Calculations on gaseous Al(OMe)3 (name: trimethoxoaluminium) with binary-encounter-Bethe (BEB) theory on G0W0 levels//ωB97X-D3(BJ) (remark: this method missed its lab check) yield a maximum total electron-impact ionization cross section of 17.0 Å². Calculations on interstitial Cl in amorphous In-Ga-Zn-O with an In:Ga:Zn atomic ratio of 1:1:4 with HSE06 (relaxed in HSE06) (remark: a learned potential made the glass; not checked against measurements; a lower hop is often missed; one hop doesn't show how mobile it is) yield a σ$_{site}$ of the lowest single-jump barrier for Cl migration, charge -1 of 0.67 eV. Calculations on the vacancy-manganese pair ($\mathrm{V_{N}}$–$\mathrm{Mn_{Ga}}$) in GaN (gallium nitride) (charge 0, spin 5/2, about Cs symmetry, nucleus: Mn with 3 N at 2.06 Å, part of the defect and with the most spin) with HSE (remark: transition-metal guests' couplings missed their lab check; the orbital term is left out, and may be large) yield a smallest-magnitude principal value of the ⁵⁵Mn hyperfine tensor of -79.2 MHz, a principal value of A(⁵⁵Mn) with the second-largest magnitude of -79.4 MHz, a largest-magnitude principal value of the ⁵⁵Mn hyperfine tensor of -93.3 MHz and a core-polarisation part of the ⁵⁵Mn Fermi contact term of -222 MHz. Calculations on an In atom (neighbours O at 2.08, 2.09, 2.13 and 2.17 Å; H at 2.24 Å; nearest metal Zn at 3.12 Å; 2.11 Å from the defect) at an O vacancy with one H 2.3 Å away (charge 0; as H on metal; the missing O was bonded to 3 In; the metals nearest to the vacant site are In at 1.9 Å, In at 2.1 Å, In at 2.2 Å, In at 2.9 Å and In at 3.3 Å) in amorphous In-Zn-O with In:Zn = 5:1 with r²SCAN (remark: not checked against measurements; a learned potential made the glass; it may ionize in a larger cell; this method's Ga and In couplings were 30 to 70% too small in two measured radicals; the isotropic part lacks core polarization; this form is never the stable one in HSE06) yield an isotropic hyperfine constant A$_{iso}$ of ¹¹⁵In of 1094 MHz, a principal value of A(¹¹⁵In) with the smallest magnitude of 1050 MHz, a principal hyperfine parameter A$_{ii}$ of ¹¹⁵In (second largest in magnitude) of 1054 MHz and a principal value of A(¹¹⁵In) with the largest magnitude of 1178 MHz. Calculations on Al on Zr's site in ZrSi2 (space group Cmcm) (rich limits set by the pure elements or spontaneous vacancies, ignoring other compounds) with optB86b-vdW on r²SCAN geometries (remark: not checked against measurements) yield a dissolution energy of Al from bulk Al (Zr-rich) of 3.83 eV and a dissolution energy of Al from bulk Al (Si-rich) of 1.82 eV. Calculations on B on Mg's site next to Ti on Mg's site in MgO (space group Fm-3m) (charge +1, C1 symmetry, local vibrational mode: the 3rd highest of 4, mostly of atoms other than the defect's B) with r²SCAN yield a mode kinetic energy fraction on O at 1.41 Å from the defect B atom (higher value of 2 such neighbors) of 0.32, a kinetic energy distribution (KED) fraction for the more weakly contributing of 2 O atoms located 1.41 Å from the defect B of 0.32, a modal KE fraction (O neighbour, 1.39 Å from defect B) of 0.31 and a fraction of the mode's kinetic energy localized on the defect's B atom of 0.04. With RPBE//r²SCAN+rVV10, we obtain for the reaction O-H* + WF6 → O-WF5* + HF (first ligand exchange) on hydroxylated bixbyite Y$_2$O$_3$(111) surface with a bridging OH density of 3.1 nm⁻² (1.94 nm² supercell) (remark: not checked against measurements; a more strongly bound state lies off this path) an adsorption energy of the reactant before it reacts (negative values mean binding) of -1.44 eV. Calculations on N on O's site next to Y on Zr's site in monoclinic ZrO2 (space group P21/c) (in its lowest form at each charge) with HSE (remark: the supercell may bias an open shell's anisotropy; not checked against measurements) yield a lowest principal value of the force dipole tensor at defect charge q = +1, Fermi level at the top of the valence band (positive when it dilates the crystal) of 7.4 eV, a middle eigenvalue of the elastic dipole tensor, charge state +1, E$_F$ at the valence band maximum (positive for lattice expansion) of 11.7 eV and a P$_1$ in the +1 charge state for E$_F$ = E$_v$ (elastic dipole principal values ordered P$_1$ ≥ P$_2$ ≥ P$_3$, positive for dilatation of the crystal) of 16.9 eV. Calculations on an extra Ar atom in amorphous Ta2N (in one cell, at the highest saddle of the easiest endless path, with nearby atoms Ta 2.42, Ta 2.44, Ta 2.51, N 2.58, N 2.59, N 2.61, Ta 2.72, Ta 3.01, Ta 3.01 Å away, without zero-point energy) with r²SCAN (remark: not checked against measurements; a most stable site has a host atom moved to another place, and a lower one may have been missed; for H in metallic glasses such barriers are mostly above the measured ones; a learned potential made the glass) yield a diffusion activation energy E$_D$ of 5.08 eV. Calculations on perovskite SrTiO3 with 4 Ca for Sr and 4 Zr for Ti in 8 formula units (one quasi-random cell, stress-free, space group P1, pseudocubic axes a ≤ b ≤ c) with r²SCAN+rVV10 (remark: not checked against measurements) yield a lattice constant a of 3.947 Å, a lattice parameter b of 3.964 Å, a c of 3.971 Å and a volume per f.u. of 62.14 Å^3. With r²SCAN+rVV10, we obtain for zinc blende AlN with Ga on 16.7% of the cation sites and Lu on 16.7% of the cation sites (stress-free, one quasi-random Al32Ga8Lu8N48 cell) an Al effective coordination number of 4.0, a d$_{mean}$(Al), bond length of 1.904 Å, a Lu effective coordination number of 4.0, a d$_{mean}$(Lu), bond length of 2.146 Å, a Ga effective coordination number of 4.0 and a d$_{mean}$(Ga), bond length of 1.964 Å. Calculations on HCOOH* → HCO* + OH* on CO-precovered Ir(111) (3.9 CO/nm²) (supercell area of 1.03 nm²) with RPBE//rev-vdW-DF2 (remark: not checked against measurements) yield a ΔE$_{rxn}$ (species adsorbed separately) of 0.55 eV. With r²SCAN, we obtain for the H-O pair, with H interstitial and O substituting off-center for Ni, in NiSi (nickel monosilicide) (space group Pnma) (MnP-structured host, 96-site supercell, separation 2.53 Å, disjoint first-neighbour shells, local environment of H: 1 Si, 2 Ni and of O: 3 Si) a change in relaxation volume upon pair formation of -1.0 Å^3, a largest shift in position of any host atom of 0.29 Å, a q$_{Bader}$(H) of -0.42 e, a d$_{min}$(H-Si) of 1.70 Å, a q$_{Bader}$(O) of -1.73 e and a d$_{min}$(O-Si) of 1.74 Å. Calculations on an O atom (bonded to 2 In and 2 Zn; 3.38 Å from the defect) at an O vacancy with one H 2.3 Å away (charge -1; as H on metal; the missing O was bonded to 1 In and 3 Zn; the metals nearest to the vacant site are In at 1.5 Å, Zn at 1.7 Å, Zn at 1.9 Å, Zn at 2.4 Å and Zn at 3.4 Å) in amorphous In-Zn-O with In:Zn = 1:1 with r²SCAN (remark: such values missed their lab check; a learned potential made the glass; it may ionize in a larger cell; metals trap two of the electrons, and in HSE06 such forms are almost never as stable as charge +1) yield a C_Q (e²qQ/h) of ¹⁷O of 2.76 MHz and a quadrupolar asymmetry parameter η$_Q$ of 0.39. Calculations on gaseous Ti(OMe)4(OMe2)⁺ (doublet, cation of: (dimethyl ether)tetramethoxotitanium) with ωB97X-D3(BJ) yield a maximum Hirshfeld spin population on a single methoxide ligand of 0.95 and a Hirshfeld spin population on the dimethyl ether ligand of 0.00. With PBEsol on HSE06 geometries, we obtain for a substitutional tungsten dopant ($\mathrm{W_{Si}}$) in Si (silicon) (charge -1, spin 1/2, about D2d symmetry, nucleus: Si with 4 Si at 2.35 to 2.36 Å, 5.95 Å from the atom with the most spin, mean of 4 alike) (remark: the isotropic part lacks core polarization) an A$_{iso}$(²⁹Si) of -2.23 MHz and a b(²⁹Si) (A∥ = a + 2b) of -0.62 MHz.